DFT results

| crystal | space group | system | functional | result |
|---|---|---|---|---|
| FeAl6 | Cmcm | slab: large | r²SCAN | r²SCAN adsorption energy of Cl -1.76 eV; OH adsorption energy using the regularized-restored SCAN (r²SCAN) functional -1.79 eV; r2SCAN adsorption energy of Cl relative to that of OH 0.03 eV |
| Mg3In4 | Cmmm | (010) surface, slab: large | r²SCAN | r²SCAN adsorption energy of Cl -0.84 eV |
| HfTi2N | Cmmm | (100) facet, slab: large | r²SCAN | r²SCAN adsorption energy of Cl -3.00 eV; OH adsorption energy using the regularized-restored SCAN (r²SCAN) functional -2.71 eV; r2SCAN adsorption energy of Cl relative to that of OH -0.29 eV |
| Co4Al3Ge | Im-3m | (110) facet, slab: large | r²SCAN | r²SCAN adsorption energy of Cl -1.43 eV; OH adsorption energy using the regularized-restored SCAN (r²SCAN) functional -0.93 eV; r2SCAN adsorption energy of Cl relative to that of OH -0.50 eV |